* gas-phase dissociative ionization e⁻ + InMe2(OH2) → InMe2 + H2O⁺ + 2 e⁻: B2GP-PLYP-D3(BJ)//ωB97X-D3(BJ) (remark: not checked against measurements) thermochemical onset at 0 K 12.75 eV
* the gas-phase dissociative ionization e⁻ + MoH2F3 → MoH2F2⁺ (rearranged) + F + 2 e⁻: r2SCAN-D4//ωB97X-D3(BJ) (remark: not checked against measurements) thermochemical onset at 0 K 13.56 eV
* gas-phase dissociative ionization e⁻ + Si(NsBu2) → Si + NsBu2⁺ (rearranged) + 2 e⁻: B2GP-PLYP-D3(BJ)//ωB97X-D3(BJ) (remark: not checked against measurements) thermochemical onset at 0 K 8.30 eV
* gas-phase dissociative ionization e⁻ + MoEtCl → MoEt⁺ (rearranged) + Cl + 2 e⁻: CCSD(T)//ωB97X-D3(BJ) (remark: not checked against measurements) thermochemical onset at 0 K 11.08 eV
* gas-phase negative ion formation via e⁻ + SnH2(PH3) → SnH(PH3) + H⁻: B2GP-PLYP-D3(BJ)//ωB97X-D3(BJ) (remark: not checked against measurements) thermochemical onset at 0 K 2.07 eV
* gas-phase dissociative ionization e⁻ + BCl2(OtBu) → BCl(OtBu)⁺ + Cl + 2 e⁻: r2SCAN-D4//ωB97X-D3(BJ) (remark: not checked against measurements) thermochemical onset at 0 K 11.12 eV
* process e⁻ + InCl2(PH3) → InCl2⁻ + PH3 (DEA, gas phase): r2SCAN-D4//ωB97X-D3(BJ) (remark: not checked against measurements) thermochemical onset at 0 K -2.72 eV
* gas-phase electron-impact dissociative ionization HCOCl + e⁻ → O⁺ + CHCl + 2e⁻: PBE0-D3(BJ)//ωB97X-D3(BJ) (remark: not checked against measurements; a ground state's spin is unsure) thermochemical onset at 0 K 21.67 eV
* gas-phase dissociative electron attachment e⁻ + SiCpCl3 → SiCpCl2 + Cl⁻: ωB97M-V//ωB97X-D3(BJ) (remark: not checked against measurements) thermochemical onset at 0 K 1.26 eV
* the gas-phase ion-pair formation e⁻ + TaCl5(PH3) → TaCl5⁻ + PH3⁺ + e⁻: ωB97M-V//ωB97X-D3(BJ) (remark: not checked against measurements) thermochemical onset at 0 K 7.71 eV
* the gas-phase dissociative ionization e⁻ + WO2F2 → WO2F + F⁺ + 2 e⁻: CCSD(T)//ωB97X-D3(BJ) (remark: not checked against measurements) thermochemical onset at 0 K 23.34 eV
* gas-phase electron-impact dissociative ionization InBr3 + e⁻ → Br⁺ + InBr2 + 2e⁻: B2GP-PLYP-D3(BJ)//ωB97X-D3(BJ) (remark: not checked against measurements) thermochemical onset at 0 K 14.78 eV
* gas-phase dissociative electron attachment e⁻ + SiH2(OSiMe3) → SiH2 + OSiMe3⁻: ωB97M-V//ωB97X-D3(BJ) (remark: not checked against measurements) thermochemical onset at 0 K 1.46 eV
* gas-phase dissociative electron attachment e⁻ + AsH(vinyl) → As(vinyl) + H⁻: r2SCAN-D4//ωB97X-D3(BJ) (remark: not checked against measurements) thermochemical onset at 0 K 2.22 eV
* NH2⁺ + WO2 + 2e⁻ fragmentation channel of gas-phase WO2(NH2) under electron impact: r2SCAN-D4//ωB97X-D3(BJ) (remark: not checked against measurements) thermochemical onset at 0 K 15.70 eV
* gas-phase dissociative electron attachment e⁻ + AlMe(NCO) → AlMe + NCO⁻: B2GP-PLYP-D3(BJ)//ωB97X-D3(BJ) (remark: not checked against measurements) thermochemical onset at 0 K 0.32 eV
* gas-phase electron-impact dissociative ionization e + MoO2F2 → MoO2F⁺ + F + 2e: r2SCAN-D4//ωB97X-D3(BJ) (remark: not checked against measurements) thermochemical onset at 0 K 15.26 eV
* the gas-phase dissociative ionization e⁻ + BMeI2 → BI2⁺ + CH3 + 2 e⁻: ωB97M-V//ωB97X-D3(BJ) (remark: not checked against measurements) thermochemical onset at 0 K 11.22 eV
* gas-phase ion-pair formation e⁻ + GeCl4(NHMe2) → GeCl4⁻ + HNMe2⁺ + e⁻: PBE0-D3(BJ)//ωB97X-D3(BJ) (remark: not checked against measurements) thermochemical onset at 0 K 6.41 eV
* I⁻ + RhI⁺ ion-pair channel of gas-phase RhI2 under electron impact: CCSD(T)//ωB97X-D3(BJ) (remark: not checked against measurements; a ground state's spin is unsure) thermochemical onset at 0 K 7.30 eV
* gas-phase electron-impact dissociative ionization e + PtCl3 → PtCl2⁺ + Cl + 2e: ωB97M-V//ωB97X-D3(BJ) (remark: not checked against measurements) thermochemical onset at 0 K 12.39 eV
* gas-phase dissociative electron attachment e⁻ + MeCpH → C6H7⁻ (SMILES [CH2]C1=CC=CC1) + H, parent molecule: 1-methylcyclopentadiene: CCSD(T)//ωB97X-D3(BJ) (remark: not checked against measurements) thermochemical onset at 0 K 2.96 eV
* dissociative electron attachment to gas-phase MoHF2 yielding MoHF⁻ + F: PBE0-D3(BJ)//ωB97X-D3(BJ) (remark: not checked against measurements) thermochemical onset at 0 K 3.97 eV
* gas-phase ion-pair formation e⁻ + Sb(OMe) → Sb⁻ + OCH3⁺ (rearranged) + e⁻: ωB97M-V//ωB97X-D3(BJ) (remark: not checked against measurements) thermochemical onset at 0 K 8.57 eV
* gas-phase ion-pair formation e⁻ + PH2(NEt2) → PH(NEt2)⁺ + H⁻ + e⁻: ωB97M-V//ωB97X-D3(BJ) (remark: not checked against measurements) thermochemical onset at 0 K 8.79 eV
* gas-phase ion-pair formation e⁻ + n-C3F7 → C2F4⁺ + CF3⁻ + e⁻, parent molecule: heptafluoropropyl radical: B2GP-PLYP-D3(BJ)//ωB97X-D3(BJ) (remark: not checked against measurements) thermochemical onset at 0 K 9.94 eV
* gas-phase ion-pair process e⁻ + Ta(OH)2 → Ta(OH)⁺ + OH⁻ + e⁻: PBE0-D3(BJ)//ωB97X-D3(BJ) (remark: not checked against measurements; a ground state's spin is unsure) thermochemical onset at 0 K 10.87 eV
* gas-phase dissociative ionization e⁻ + GaMeI → GaI⁺ + CH3 + 2 e⁻: B2GP-PLYP-D3(BJ)//ωB97X-D3(BJ) (remark: not checked against measurements) thermochemical onset at 0 K 9.92 eV
* O⁻ + BiF⁺ ion-pair channel of gas-phase BiOF under electron impact: r2SCAN-D4//ωB97X-D3(BJ) (remark: not checked against measurements) thermochemical onset at 0 K 10.66 eV
* reaction Co(NH2)(g) + e⁻ → Co⁺(g) + NH2⁻(g) + e⁻: PBE0-D3(BJ)//ωB97X-D3(BJ) (remark: not checked against measurements) thermochemical onset at 0 K 9.79 eV
* gas-phase ion-pair formation e⁻ + Pt(MeCp)Me3 → Pt(MeCp)Me2⁺ + CH3⁻ + e⁻: PBE0-D3(BJ)//ωB97X-D3(BJ) (remark: not checked against measurements) thermochemical onset at 0 K 8.88 eV
* the gas-phase dissociative electron attachment e⁻ + Mo(NtBu)(NMe2) → Mo(NMe2)⁻ + NtBu: B2GP-PLYP-D3(BJ)//ωB97X-D3(BJ) (remark: not checked against measurements; spin-contaminated) thermochemical onset at 0 K 4.56 eV